Simulation summary

| Crystal | System | Method | Remark | Result |
|---|---|---|---|---|
| amorphous In-Ga-Zn-O (In:Ga:Zn = 10:1:1) | In atom (bonded to 5 O; to 4 O without the defect; 3.21 Å from the defect) at an O vacancy holding one H (charge +1; as H on metal; the missing O was bonded to 3 In; nearest metals In at 1.8 Å, In at 2.2 Å, In at 2.3 Å, In at 3.2 Å and In at 3.6 Å) | HSE06 on r2SCAN geometries | such values missed their lab check, which had only other elements; a learned potential made the glass | C_Q(¹¹⁵In) 245 MHz |
| neutral aqueous hydrolysis of Si(SiH3)(OH)2-H (a molecular model of silicon) at the Si–H bond | +3 explicit H2O, pure H2O, associative | r2SCAN-D4/SMD//B3LYP-D4 | this method missed its lab check | G(reactant complex) − G(separated reactants) at 25 °C 2.5 kJ mol⁻¹; relative Gibbs energy of the intermediate adduct (25 °C, separated reactants taken as zero) 74.3 kJ mol⁻¹; relative Gibbs energy of TS2 (Si-H cleavage and H transfer, 25 °C, separated reactants = 0) 69.3 kJ mol⁻¹; ΔG of the product complex vs. separated reactants (25 °C) -79.5 kJ mol⁻¹ |
| interstitial F at the coincidence interface of C54 TiSi2(001) with Si-terminated 3C-SiC(111) | area per solute 0.59 nm², commensurate at 3:7 surface cells, twist angle of 10.7°, in-plane strains of 1.6% and 1% in SiC, lattice axes labelled a < b < c | RPBE | the same calculation in r2SCAN missed its lab check; an idealized interface, with no sites tried inside the SiC | Δ(2γ_int) per solute atom in the Rice-Wang model, solute on the TiSi2 fracture surface (negative = embrittling) -2.35 eV |
| 4H-carborundum | carbon–silicon divacancy (VC–VSi), 4H polytype, charge -3, spin 1/2, on the hexagonal site of C and the quasi-cubic site of Si, about Cs symmetry, nucleus: Si with 4 C at 1.87 to 1.90 Å, 6.2 Å from the atom with the most spin, mean of 2 alike | r2SCAN on HSE06 geometries | the isotropic part lacks core polarization | ²⁹Si isotropic hyperfine coupling constant -18.1 MHz; b(²⁹Si) (A∥ = a + 2b) -1.37 MHz |